Compound & Case & Theory & Remark & Result \\
\hline
wurtzite AlN with Hf on 6.25% of the cation sites and compensating vacancies on 2.08% of the cation sites & (0001) film at -2% biaxial strain, one quasi-random Al44Hf3N48 cell, uniform polarization reversal through the layered hexagonal structure & DFT-LDA & not checked against measurements & transition-state energy for polarization switching, relative to the initial polar state 474.6 meV per formula unit; energy difference between the reversed and initial states at fixed dopant positions 3.2 meV per formula unit; spontaneous polarization P$_s$ (half the switched charge along c) 139.5 μC cm⁻² \\
wurtzite Al$_{0.75}$Sc$_{0.25}$N with 2.08% Hf on the cation sublattice and 2.08% C on the anion sublattice & stress-free, one quasi-random Al35Sc12HfCN47 cell, lowest unconstrained path found for polarization reversal in 48 formula units & DFT (r2SCAN) & not checked against measurements & transition-state energy for polarization switching, relative to the initial polar state 67.0 meV per formula unit \\
wurtzite AlN co-doped with Be (8.33% of cation sites) and Hf (8.33% of cation sites) & stress-free, one quasi-random Al40Be4Hf4N48 cell, uniform polarization reversal through the layered hexagonal structure & DFT (r2SCAN) & not checked against measurements & transition-state energy for polarization switching, relative to the initial polar state 184.1 meV per formula unit; energy difference between the reversed and initial states at fixed dopant positions -5.3 meV per formula unit; spontaneous polarization P$_s$ (half the switched charge along c) 126.7 μC cm⁻² \\
wurtzite AlN co-doped with Zn (8.33% of cation sites) and Hf (8.33% of cation sites) & (0001) film at -2% biaxial strain, one quasi-random Al40Zn4Hf4N48 cell, uniform polarization reversal through the layered hexagonal structure & DFT (PBEsol) & not checked against measurements & transition-state energy for polarization switching, relative to the initial polar state 470.6 meV per formula unit; energy difference between the reversed and initial states at fixed dopant positions 4.1 meV per formula unit; spontaneous polarization P$_s$ (half the switched charge along c) 135.7 μC cm⁻² \\
wurtzite BeO with 41.7% Zn on the cation sublattice & stress-free, one quasi-random Be28Zn20O48 cell, uniform polarization reversal through the layered hexagonal structure & DFT-LDA & not checked against measurements & transition-state energy for polarization switching, relative to the initial polar state 269.4 meV per formula unit; energy difference between the reversed and initial states at fixed dopant positions 0.1 meV per formula unit \\
polar orthorhombic (Pca21) Hf0.5Zr0.5O2 with Be on 3.12% of the cation sites and compensating vacancies on 1.56% of the O sites & (001) film at 0% biaxial strain, one quasi-random Zr16Hf15BeO63 cell, uniform polarization reversal with the polar and spacer layers swapping roles & r2SCAN+rVV10 & not checked against measurements & transition-state energy for polarization switching, relative to the initial polar state 49.7 meV per formula unit; energy difference between the reversed and initial states at fixed dopant positions 4.2 meV per formula unit; spontaneous polarization P$_s$ (half the switched charge along c) 47.7 μC cm⁻² \\
Ca/W co-substituted Pca2₁ HfO$_2$ (Ca on 6.25% of cation sites, W on 6.25% of cation sites) & stress-free, one quasi-random Hf28Ca2W2O64 cell, uniform polarization reversal through the tetragonal structure & r2SCAN+rVV10 & not checked against measurements & transition-state energy for polarization switching, relative to the initial polar state 48.8 meV per formula unit; energy difference between the reversed and initial states at fixed dopant positions -9.0 meV per formula unit; spontaneous polarization P$_s$ (half the switched charge along c) 53.3 μC cm⁻² \\
wurtzite AlN co-doped with Be (8.33% of cation sites) and Zr (8.33% of cation sites) & stress-free, one quasi-random Al40Be4Zr4N48 cell, lowest unconstrained path found for polarization reversal in 48 formula units & DFT-LDA & not checked against measurements & transition-state energy for polarization switching, relative to the initial polar state 75.3 meV per formula unit \\
wurtzite AlN co-doped with Sr (4.17% of cation sites) and Hf (4.17% of cation sites) & stress-free, one quasi-random Al44Sr2Hf2N48 cell, uniform polarization reversal through the layered hexagonal structure & HSE06 on r2SCAN+rVV10 geometries & not checked against measurements & transition-state energy for polarization switching, relative to the initial polar state 235.0 meV per formula unit \\
wurtzite GaN co-doped with Be (4.17% of cation sites) and Ge (4.17% of cation sites) & stress-free, one quasi-random Ga44Be2Ge2N48 cell, uniform polarization reversal through the layered hexagonal structure & DFT-LDA & not checked against measurements & transition-state energy for polarization switching, relative to the initial polar state 475.4 meV per formula unit; energy difference between the reversed and initial states at fixed dopant positions -0.7 meV per formula unit; spontaneous polarization P$_s$ (half the switched charge along c) 137.9 μC cm⁻² \\
polar orthorhombic (Pca21) ZrO2 with Al on 12.5% of the cation sites and compensating vacancies on 3.12% of the O sites, with the dopants filling adjacent cation planes in turn, normal to the polar phase's a axis & stress-free, Zr28Al4O62 cell, uniform polarization reversal with oxygen crossing the cation planes, through Pbcm & r2SCAN+rVV10 & not checked against measurements; the polar phase is strongly distorted & transition-state energy for polarization switching, relative to the initial polar state 189.8 meV per formula unit; energy difference between the reversed and initial states at fixed dopant positions 52.5 meV per formula unit; spontaneous polarization P$_s$ (half the switched charge along c) 82.5 μC cm⁻² \\
Sr/Ta co-substituted Pca2₁ Hf$_{0.5}$Zr$_{0.5}$O$_2$ (Sr on 3.12% of cation sites, Ta on 6.25% of cation sites) & stress-free, one quasi-random Zr15Hf14Ta2SrO64 cell, uniform polarization reversal through the tetragonal structure & DFT (r2SCAN) & not checked against measurements & transition-state energy for polarization switching, relative to the initial polar state 50.8 meV per formula unit; energy difference between the reversed and initial states at fixed dopant positions -6.3 meV per formula unit; spontaneous polarization P$_s$ (half the switched charge along c) 51.7 μC cm⁻² \\
wurtzite AlN co-doped with Mg (16.7% of cation sites) and Hf (16.7% of cation sites) & (0001) film at +3% biaxial strain, one quasi-random Al32Mg8Hf8N48 cell, lowest unconstrained path found for polarization reversal in 48 formula units & DFT (r2SCAN) & not checked against measurements & transition-state energy for polarization switching, relative to the initial polar state 46.6 meV per formula unit \\
wurtzite AlN with Mg on 8.33% of the cation sites and Zr on 8.33% of the cation sites & (0001) film at -3% biaxial strain, one quasi-random Al40Mg4Zr4N48 cell, uniform polarization reversal through the layered hexagonal structure & DFT (r2SCAN) & not checked against measurements & transition-state energy for polarization switching, relative to the initial polar state 555.8 meV per formula unit; energy difference between the reversed and initial states at fixed dopant positions 6.7 meV per formula unit; spontaneous polarization P$_s$ (half the switched charge along c) 140.0 μC cm⁻² \\
wurtzite GaN co-doped with Mg (16.7% of cation sites) and Si (16.7% of cation sites) & (0001) film at 0% biaxial strain, one quasi-random Ga32Mg8Si8N48 cell, lowest unconstrained path found for polarization reversal in 48 formula units & HSE06 on r2SCAN+rVV10 geometries & not checked against measurements & transition-state energy for polarization switching, relative to the initial polar state 93.8 meV per formula unit \\
wurtzite AlN with 12.5% Mg on the cation sublattice compensated by V_N on 4.17% of N sites & stress-free, one quasi-random Al42Mg6N46 cell, lowest unconstrained path found for polarization reversal in 48 formula units & DFT-LDA & not checked against measurements & transition-state energy for polarization switching, relative to the initial polar state 73.1 meV per formula unit \\
wurtzite GaN co-doped with Ca (8.33% of cation sites) and Si (8.33% of cation sites) & (0001) film at 0% biaxial strain, one quasi-random Ga40Ca4Si4N48 cell, lowest unconstrained path found for polarization reversal in 48 formula units & r2SCAN+rVV10 & not checked against measurements & transition-state energy for polarization switching, relative to the initial polar state 99.9 meV per formula unit \\
Y/Nb co-substituted Pca2₁ HfO$_2$ (Y on 6.25% of cation sites, Nb on 6.25% of cation sites) & (001) film at -2% biaxial strain, one quasi-random Hf28Y2Nb2O64 cell, lowest unconstrained path found for polarization reversal in 32 formula units & r2SCAN+rVV10 & not checked against measurements; the path passes a structure below both polar states & transition-state energy for polarization switching, relative to the initial polar state 32.2 meV per formula unit \\
wurtzite AlN with Zn on 12.5% of the cation sites and Sn on 12.5% of the cation sites & stress-free, one quasi-random Al36Zn6Sn6N48 cell, lowest unconstrained path found for polarization reversal in 48 formula units & DFT (PBEsol) & not checked against measurements & transition-state energy for polarization switching, relative to the initial polar state 84.3 meV per formula unit \\
polar orthorhombic (Pca21) ZrO2 with Ba on 6.25% of the cation sites and compensating vacancies on 3.12% of the O sites & (001) film at +2% biaxial strain, one quasi-random Zr30Ba2O62 cell, lowest unconstrained path found for polarization reversal in 32 formula units & DFT (r2SCAN) & not checked against measurements & transition-state energy for polarization switching, relative to the initial polar state 45.7 meV per formula unit \\
polar orthorhombic (Pca21) HfO2 with Be on 3.12% of the cation sites and compensating vacancies on 1.56% of the O sites & (111) film at -2% biaxial strain, one quasi-random Hf31BeO63 cell, lowest unconstrained path found for polarization reversal in 32 formula units & DFT (r2SCAN) & not checked against measurements & transition-state energy for polarization switching, relative to the initial polar state 37.5 meV per formula unit \\
Sc/W co-substituted Pca2₁ Hf$_{0.5}$Zr$_{0.5}$O$_2$ (Sc on 12.5% of cation sites, W on 6.25% of cation sites) & stress-free, one quasi-random Hf13Zr13Sc4W2O64 cell, uniform polarization reversal with oxygen crossing the cation planes, through Pbcm & r2SCAN+rVV10 & not checked against measurements & transition-state energy for polarization switching, relative to the initial polar state 160.6 meV per formula unit; energy difference between the reversed and initial states at fixed dopant positions 0.3 meV per formula unit; spontaneous polarization P$_s$ (half the switched charge along c) 70.9 μC cm⁻² \\
polar orthorhombic (Pca21) Hf0.5Zr0.5O2 with Al on 6.25% of the cation sites and W on 3.12% of the cation sites & stress-free, one quasi-random Zr15Hf14Al2WO64 cell, uniform polarization reversal with oxygen crossing the cation planes, through Pbcm & DFT (r2SCAN) & not checked against measurements & transition-state energy for polarization switching, relative to the initial polar state 161.2 meV per formula unit; energy difference between the reversed and initial states at fixed dopant positions 6.0 meV per formula unit; spontaneous polarization P$_s$ (half the switched charge along c) 81.9 μC cm⁻² \\
vacancy-compensated Sc-doped Pca2₁ HfO$_2$, Sc on 6.25% of cation sites and vacancies on 1.56% of O sites & (001) film at -2% biaxial strain, one quasi-random Hf30Sc2O63 cell, uniform polarization reversal through the tetragonal structure & DFT-LDA & not checked against measurements & transition-state energy for polarization switching, relative to the initial polar state 57.7 meV per formula unit; energy difference between the reversed and initial states at fixed dopant positions 5.9 meV per formula unit; spontaneous polarization P$_s$ (half the switched charge along c) 57.9 μC cm⁻² \\
wurtzite AlN with Zr on 6.25% of the cation sites and compensating vacancies on 2.08% of the cation sites & (0001) film at 0% biaxial strain, one quasi-random Al44Zr3N48 cell, uniform polarization reversal through the layered hexagonal structure & DFT (r2SCAN) & not checked against measurements & transition-state energy for polarization switching, relative to the initial polar state 335.8 meV per formula unit; energy difference between the reversed and initial states at fixed dopant positions 0.1 meV per formula unit; spontaneous polarization P$_s$ (half the switched charge along c) 125.7 μC cm⁻² \\
vacancy-compensated Mg-doped Pca2₁ Hf$_{0.5}$Zr$_{0.5}$O$_2$, Mg on 6.25% of cation sites and vacancies on 3.12% of O sites & (001) film at 0% biaxial strain, one quasi-random Hf15Zr15Mg2O62 cell, uniform polarization reversal with the polar and spacer layers swapping roles & DFT (r2SCAN) & not checked against measurements & transition-state energy for polarization switching, relative to the initial polar state 51.2 meV per formula unit; energy difference between the reversed and initial states at fixed dopant positions 38.4 meV per formula unit; spontaneous polarization P$_s$ (half the switched charge along c) 43.6 μC cm⁻² \\
Si/Sn co-substituted Pca2₁ HfO$_2$ (Si on 6.25% of cation sites, Sn on 6.25% of cation sites) & stress-free, one quasi-random Hf28Si2Sn2O64 cell, lowest unconstrained path found for polarization reversal in 32 formula units & r2SCAN+rVV10 & not checked against measurements; the polar phase is strongly distorted; the path passes a structure below both polar states; the saddle is unconfirmed & transition-state energy for polarization switching, relative to the initial polar state 15.9 meV per formula unit \\
ZrO$_2$ (polar orthorhombic, Pca2_1) co-doped with La on 6.25% and Sc on 6.25% of cation sites, with charge-compensating vacancies on 3.12% of the O sublattice & stress-free, one quasi-random Zr28La2Sc2O62 cell, lowest unconstrained path found for polarization reversal in 32 formula units & r2SCAN+rVV10 & not checked against measurements; a more distorted form of the stress-free polar phase is lower; the saddle is unconfirmed & transition-state energy for polarization switching, relative to the initial polar state 8.8 meV per formula unit \\
wurtzite GaN with 33.3% Gd on the cation sublattice & (0001) film at -2% biaxial strain, one quasi-random Ga32Gd16N48 cell, uniform polarization reversal through the layered hexagonal structure & DFT (r2SCAN) & not checked against measurements & transition-state energy for polarization switching, relative to the initial polar state 393.5 meV per formula unit; energy difference between the reversed and initial states at fixed dopant positions 3.6 meV per formula unit \\
polar orthorhombic (Pca21) ZrO$_2$ with N on 3.12% of the anion sites and compensating vacancies on 1.56% of the O sites & (001) film at +2% biaxial strain, Zr32O61N2 cell, lowest unconstrained path found for polarization reversal in 32 formula units & DFT (PBEsol) & not checked against measurements; the path passes a structure below both polar states & transition-state energy for polarization switching, relative to the initial polar state 15.1 meV per formula unit \\
Al/Ta co-substituted Pca2₁ Hf$_{0.5}$Zr$_{0.5}$O$_2$ (Al on 6.25% of cation sites, Ta on 6.25% of cation sites) & (001) film at -2% biaxial strain, one quasi-random Hf14Zr14Al2Ta2O64 cell, uniform polarization reversal with the polar and spacer layers swapping roles & HSE06 on r2SCAN+rVV10 geometries & not checked against measurements & transition-state energy for polarization switching, relative to the initial polar state 67.2 meV per formula unit \\
polar orthorhombic (Pca21) ZrO$_2$ & (011) film at +3% biaxial strain, uniform polarization reversal through the tetragonal structure & r2SCAN+rVV10 & not checked against measurements; the tetragonal structure is distorted & transition-state energy for polarization switching, relative to the initial polar state 36.8 meV per formula unit; spontaneous polarization P$_s$ (half the switched charge along c) 43.4 μC cm⁻²; P$_s$ along the film normal 29.8 μC cm⁻² \\